{"formula": "α-cristobalite SiO₂(101) surface with 4.9 single silanol groups per nm²", "case": "band of the antisymmetric Si-O stretch of O bonded to two Si (one mode per cell) at the reacting site after the step O-SiMe3* + SiCl4 → O-SiCl3* + SiMe3Cl (earlier: SiMe3(NMe2) binds at O-H and loses NMe2 as HNMe2), 1.6 nm² cell", "xc": "HSE06-D3(BJ)", "remark": "such values missed their lab check in r2SCAN+rVV10; the product may have lower forms", "ν̃_harm [1/cm]": 1153}